Relaxed structures from a DFT study of the aqueous oxidation of the Si-H bond of SiH2(SiH3)-H (a cluster model of silicon) by peracetic acid with HF; 3 further explicit waters, its parts already together

They can include metastable forms and fragments. Learned potentials proposed many of the starting structures.

The reactants' complex (2 C, 1 F, 17 H, 6 O and 2 Si atoms, singlet), relaxed in B3LYP-D4 in a continuum of water:
28
pbc="F F F"
Si -1.038 -1.842 2.77
Si 0.466 -0.078 3.135
H 0.059 0.697 4.337
O -0.044 -0.929 -0.889
O -1.262 -0.405 -0.369
C -1.298 0.946 -0.302
C -2.55 1.398 0.382
O -0.418 1.668 -0.724
F 1.948 0.687 -3.943
O 2.163 1.383 -1.671
O 2.707 -0.812 -0.17
O -0.268 -0.821 -3.483
H -1.102 -2.69 3.99
H -0.598 -2.693 1.635
H -2.402 -1.325 2.49
H 0.513 0.846 1.975
H 1.836 -0.612 3.363
H -1.057 -0.332 -3.765
H -2.915 2.311 -0.106
H -3.321 0.618 0.382
H -2.288 1.639 1.426
H 2.067 0.996 -2.945
H 1.238 1.484 -1.343
H 2.517 0.626 -1.133
H -0.171 -0.885 -1.899
H 1.743 -0.964 -0.126
H 0.494 -0.265 -3.764
H 2.981 -0.646 0.746

The products' complex (2 C, 1 F, 17 H, 6 O and 2 Si atoms, singlet), relaxed in B3LYP-D4 in a continuum of water:
28
pbc="F F F"
Si -1.249 2.939 -1.179
Si -0.756 1.51 -2.982
H 1.194 0.549 -2.195
O 0.302 0.288 -2.553
O -0.621 -1.883 -1.424
C -0.796 -1.905 -0.122
C -1.42 -3.166 0.392
O -0.489 -0.958 0.608
F 2.521 1.03 -1.412
O 0.301 -1.369 3.258
O 1.336 1.032 0.611
O 2.526 0.16 2.813
H -2.281 3.922 -1.612
H -0.043 3.687 -0.74
H -1.784 2.168 -0.027
H -0.193 2.29 -4.117
H -1.982 0.813 -3.441
H -0.236 -1.013 -1.767
H -2.472 -3.191 0.065
H -0.917 -4.042 -0.043
H -1.376 -3.199 1.487
H 1.997 1.034 -0.407
H -0.102 -1.251 2.368
H -0.347 -1.002 3.879
H 0.632 0.341 0.512
H 1.863 0.763 1.422
H 1.752 -0.385 3.109
H 2.64 0.839 3.497

An intermediate (2 C, 1 F, 17 H, 6 O and 2 Si atoms, singlet), relaxed in B3LYP-D4 in a continuum of water:
28
pbc="F F F"
Si 1.51 -0.944 0.808
Si 1.305 1.403 0.84
H 0.078 2.193 1.18
O 0.417 1.58 -0.883
O 1.057 0.891 -1.978
C 0.314 -0.07 -2.494
C 0.974 -0.773 -3.635
O -0.808 -0.346 -2.06
F -2.242 -2.152 -2.999
O -2.308 0.657 0.077
O -2.034 -0.353 2.342
O -0.367 0.877 3.825
H 0.564 -1.558 1.784
H 2.882 -1.28 1.293
H 1.323 -1.678 -0.474
H 1.779 1.361 2.35
H 2.517 2.128 0.362
H -1.656 -1.448 -2.652
H 1.082 -1.835 -3.366
H 0.315 -0.711 -4.514
H 1.955 -0.342 -3.865
H 0.479 1.08 3.362
H -1.621 0.42 -0.591
H -2.243 1.621 0.171
H -1.721 -1.269 2.238
H -2.101 0.079 1.371
H -0.114 0.323 4.582
H -1.336 0.146 2.928

The products' complex (2 C, 1 F, 17 H, 6 O and 2 Si atoms, singlet), relaxed in B3LYP-D4 in a continuum of water:
28
pbc="F F F"
Si -2.578 1.8 0.71
Si -1.297 1.659 -1.26
H -0.548 -0.484 -0.714
O -0.669 0.131 -1.484
O -0.492 -1.817 0.33
C -0.401 -1.949 1.552
C -0.724 -3.23 2.263
O -0.016 -0.976 2.349
F 3.166 0.143 -2.595
O 1.027 -0.618 -3.383
O 0.578 1.23 1.164
O 3.003 1.08 -0.022
H -2.583 0.492 1.414
H -3.991 2.154 0.398
H -2.043 2.837 1.63
H -0.221 2.682 -1.292
H -2.149 1.903 -2.456
H 0.347 -0.333 -2.707
H -0.979 -4.018 1.545
H 0.134 -3.538 2.88
H -1.572 -3.057 2.945
H 3.053 0.731 -0.938
H 2.253 -0.172 -2.954
H 0.773 -0.19 -4.216
H 0.208 -0.115 1.843
H 0.654 1.961 1.795
H 1.461 1.174 0.712
H 3.605 0.52 0.492
